Computed values

When Zn2SeTe (space group P3m1) is calculated with r2SCANh, the calculated smallest direct gap is 1.496 eV. In the lab, ZnSe0.5Te0.5 (alloy, F-43m) shows a band gap of 2.3 eV.

We ran DFT (PBE) on Ni2Au3Al3 (space group P4mm) and found that its calculated band gap is 0.00 eV.

We ran BLYP on Ru4HfTaSi4 (space group P4/mmm) and found that its volume is 16.1 Å³ per atom.

When SiO2 (space group P6222) (+1.5% uniaxial strain along [1-100]) is calculated with HSE06@PBE, the calculated band gap is 7.50 eV. In experiments on unstrained SiO2 (amorphous, fused silica), the band gap is 9.0 eV (298 K).

When TaSbS5 (space group I4mm) is calculated with MACE-MPA-0 (machine-learned potential) (remark: without LO-TO splitting), the highest zone-center phonon is 443 cm⁻¹.

When GaInB2N4 (space group Cm) is calculated with PBE0, the calculated band gap is 3.94 eV.

We ran HSE06@PBE on wurtzite MgTe (space group P63mc) (+1.5% biaxial strain in the (0001) plane) and found that its calculated band gap is 2.96 eV. Experimentally, unstrained MgTe (β, wurtzite, P63mc) has a band gap of 3.49 eV (direct).

When In3PAsBi (space group Pm) (+0.8% (001) biaxial strain) is calculated with SevenNet-0 (machine-learned potential), the volume is 32.0 Å³ per atom.

We ran SevenNet-0 (machine-learned potential) on Cr2Nb2C3Si (space group P3m1) and found that its formation energy is -0.29 eV per atom.

When ZnGaAlO4 (space group Imma) (+1.5% biaxial strain in the (100) plane) is calculated with DFT (LDA), the calculated band gap is 3.11 eV.

We ran DFT (PBEsol) on BaO6BrCl (space group Cc) (+1.6% biaxial strain in the (010) plane) and found that its lattice constant a is 12.30 Å, its lattice constant b is 7.888 Å, its lattice constant c is 8.541 Å, its density is 3.612 g/cm³, its mean distance to the nearest neighbour is 1.718 Å and its shortest distance from Ba to its first shell of neighbours is 2.756 Å.

When CoPt2NiAl4 (space group I4mm) is calculated with PET-OMat-S (machine-learned potential), the formation energy is -0.79 eV per atom.